Computed values

vacancy-compensated Sc-doped Pca2₁ HfO2, Sc on 6.25% of cation sites and vacancies on 1.56% of O sites, biaxially strained (-3%) (001) film, one Hf30Sc2O63 special quasi-random supercell, monodomain state, direction 1 the long axis and direction 3 the polar axis, with P measured from fluorite
functional: r²SCAN
remark: not checked against measurements
piezoelectric modulus e33: -0.20 C/m2
piezoelectric modulus e31: -0.58 C/m2
piezoelectric modulus e32: -1.46 C/m2
piezoelectric modulus e15: 0.03 C/m2
piezoelectric modulus e24: 0.82 C/m2